DFT results

With DFT (r2SCAN), we obtain for Ni15PtZn4 (P4/mmm) a V/N of 11.2 Å³/atom.
Calculations on Ga2O16P5Rb (Pc) with DFT (r2SCAN) yield an average QTAIM atomic volume of Rb of 29.1 Å³, an average QTAIM atomic volume of Ga of 6.7 Å³, an average QTAIM atomic volume of P of 2.8 Å³ and an average QTAIM atomic volume of O of 15.8 Å³.
Calculations on Cu2NiO3 (Pmmn) with r²SCAN+U yield a C44 of 40.2 GPa, a C55 of 53.5 GPa and a C66 of 85.7 GPa.
Calculations on GeInPd6 (P4/mmm) with DFT (r2SCAN) yield an unscreened Drude plasma frequency ħω_p of 3.92 eV, a minimum unscreened plasma energy over polarizations of 3.87 eV, a Q_LSP (−ε′/ε″) at 633 nm of 0.23, a percentage of solar radiation absorbed by an opaque slab of 37 %, a visible light transmittance of a 10 nm film of 14 % and a width of the hyperbolic region of 0.00 eV.